compound	symmetry	case	measured	method	remark	result
trigonal In2Se4Zn	P3m1	two-dimensional (2D) nanosheet, 2-layer	-	rVV10	-	cleavage energy E_cl 0.6 J/m2
monoclinic Pt2TiZn2	C2/m	-	-	HSEsol	-	density of states N(E) averaged over approximately E_F ± 0.2 eV 0.346 states/eV per atom
monoclinic AuLaS2	C2/m	hafnium replacing lanthanum (HfLa), sublattice concentration 1/9	-	TASK	-	computed largest gap near E_F 2.052 eV; computed energy of the lowest unoccupied state relative to the highest occupied state 0.000 eV
tetragonal Si4TaW	P4/mmm	(110) surface, slab thickness = 4.6 Å	-	LDA	-	density of states N(E) averaged over approximately E_F ± 0.2 eV 0.632 states/eV per atom
tetragonal CrN4Ti2Zr	I4/mmm	neutral titanium monovacancy (VTi), vs. pure elements, 32 atoms/cell	-	r2SCAN	-	defect formation enthalpy ΔH_f 2.9 eV
rhombohedral FeLa2O6Pd	R-3	(11-20) surface, slab thickness = 8.5 Å	-	HISS	not the ground state	electron affinity χ 5.3 eV
trigonal CHf2N5Nb4	P3m1	-	-	PBEsol	-	density of states N(E) averaged over approximately E_F ± 0.4 eV 0.319 states/eV per atom
tetragonal AgAu4Pd4	I4/mmm	(100) surface, slab thickness = 16.9 Å	-	mBEEF	-	density of states N(E) averaged over approximately E_F ± 0.2 eV 0.698 states/eV per atom
hexagonal O2Si	P6_322	lead replacing silicon (PbSi), sublattice concentration 1/12	-	PBEsol	-	computed energy of the lowest unoccupied state relative to the highest occupied state 2.304 eV
orthorhombic AuMg2	Pnma	-	-	EV93	-	density of states N(E) averaged over approximately E_F ± 0.4 eV 0.327 states/eV per atom
Heusler AlCo2Ti	Fm-3m	indium replacing aluminum (InAl), sublattice concentration 1/8	-	MACE-MPA-0 (machine-learned potential)	-	substitutional energy 1.7 eV
tetragonal CoIr2Mo	I4/mmm	-	-	r2SCAN	-	density of states N(E) averaged over approximately E_F ± 0.4 eV 0.636 states/eV per atom; spin polarization around the Fermi energy -14.54 %; highest spin moment of any atom 1.785 μ_B
Rh2NiIn3	P-3m1	(10-10) surface, 11.6 Å film	-	HSE12s	-	computed E_g 0.0 eV
monoclinic Cu3F2O2	P2_1/c	(010) surface, slab thickness = 6.0 Å	-	r2SCAN	doubtful: two programs disagree under PBEsol	magnetic moment 0.4 μ_B/atom
trigonal Cl6K2Nb	P-3m1	-	Cl6K2Nb (Fm-3m): formation enthalpy -1594 kJ/mol	r²SCAN+SOC	-	E_f -1.9 eV/atom
orthorhombic AuLa2Pd4Sb3	C222	copper replacing palladium (CuPd) (site 2 of 3), sublattice concentration 1/12	-	r2SCAN	-	density of states N(E) averaged over approximately E_F ± 0.4 eV 0.398 states/eV per atom
trigonal Pd4S5Se3	P3m1	-	-	HSE03	doubtful: it includes the strain energy of another functional's geometry	ΔE_mix vs. P-3m1 PdSe2 and P-3m1 PdS2 5.785 meV atom⁻¹
orthorhombic BiCoCuIn	Pmc2_1	(010) surface, slab thickness = 5.5 Å	-	HSE06	-	density of states N(E) averaged over approximately E_F ± 0.2 eV 0.233 states/eV per atom; highest spin moment of any atom 1.917 μ_B
tetragonal Al4CuPd2	P4/mmm	indium replacing aluminum (InAl), sublattice concentration 1/16	-	vdW-DF-C09	doubtful: it includes the strain energy of another functional's geometry	substitutional energy 0.8 eV
HfPt9Zn2	P4/mmm	Pd substituting for Pt (site 3 of 4), 1 in 18	-	PBEsol	-	substitutional energy 0.0 eV
MgYNi2Si2	P-3m1	(11-20) surface, 4.0 Å film	-	HSE06	-	density of states N(E) averaged over approximately E_F ± 0.2 eV 0.500 states/eV per atom
hexagonal Hf5Si3	P6_3/mcm	antimony replacing hafnium (SbHf) (15-fold site), sublattice concentration 1/20	-	rev-vdW-DF2	-	density of states N(E) averaged over approximately E_F ± 0.4 eV 0.564 states/eV per atom
tetragonal AgBGeO4	I-4	beryllium replacing boron (BeB), sublattice concentration 1/4	-	r2SCAN	-	computed largest gap near E_F 2.142 eV; computed energy of the lowest unoccupied state relative to the highest occupied state 0.000 eV
orthorhombic As2Ga5P3	Imm2	(010) surface, slab thickness = 9.8 Å	-	TASK	-	electron affinity χ 3.7 eV
monoclinic SnTe4Y4	C2/m	-	-	HSE06	-	computed E_g 0.0 eV
orthorhombic Ni10S3SeSi2	Amm2	-	-	r²SCAN+D3(BJ)	-	V/N 13 Å³/atom
rhombohedral Fe3Ge3Mn2	R-3m	-	-	r2SCAN	-	magnetic moment 1.5 μ_B/atom
orthorhombic O5RbSr2Ta	Immm	(010) surface, slab thickness = 12.5 Å	-	r2SCAN	-	computed lowest direct bandgap 2.471 eV
hexagonal C2GaZnZr4	P-6m2	-	-	LDA	doubtful: it includes the strain energy of another functional's geometry	E_f -0.7 eV/atom
hexagonal Au2BiSn	P-6m2	-	-	HISS	-	computed E_g 0.0 eV
InPd2Ti2	-	film, in (100) orientation,, thickness: approx. 11 Å, indexing: ordered cell, substitution: Ag for outermost Pd	-	PBEsol	-	spin polarization around the Fermi energy 5.08 %; highest spin moment of any atom 0.897 μ_B
Hf5Zr2N2	C2/m	C substituting for N, 1 in 8	-	r2SCAN	doubtful: two programs disagree under PBEsol	substitutional energy 1.9 eV